Computed values

CS2 [P42/mnm], at 2 GPa
functional: r2SCAN+rVV10
atomic volume: 22.0 Å^3/atom

Ba<sub>3</sub>MgTa<sub>2</sub>O<sub>9</sub> [P-3m1], at 3 GPa
functional: HLE17
effective mass of electrons: 0.89 mₑ

Tl2MnSiSe4 [I-42m]
functional: r2SCAN+rVV10
net magnetization: 0.00 μ_B/atom

Mo<sub>2</sub>CrTiN<sub>4</sub> [P-3m1]
functional: TM
density of states within about 0.2 eV of the Fermi energy: 0.443 states/eV per atom

Sn<sub>2</sub>Si<sub>5</sub>C [I-4], +1.2% biaxial strain in the (001) plane
functional: GFN1-xTB (tight binding)
atomic volume: 20.4 Å^3/atom

Sr3Ir [P6322]
functional: optB88-vdW
remark: doubtful: it includes the strain energy of another functional's geometry
E<sub>form</sub>: -0.24 eV per atom

Sn2Cd3Te5 [R-3m]
functional: DFT (r2SCAN)
E<sub>form</sub>: -0.35 eV per atom

CaMoO4 [I41/a], at 16 GPa
functional: DFT (LDA)
effective mass of electrons: 3.16 mₑ